GeTaCSn (P3m1), P = 2 GPa by PBEsol => a-axis lattice constant 3.368 Å, length of lattice vector c 22.71 Å, mass density 8.580 g cm⁻³, mean nearest-neighbor separation 2.287 Å, shortest Ge–neighbor distance in the first coordination shell 2.628 Å, largest Ge–ligand distance in the first coordination shell 3.368 Å
ScYSi2O7 (C2), +0.8% isotropic strain within the (100) plane by GW (G0W0 from PBE) => theoretical bandgap 7.67 eV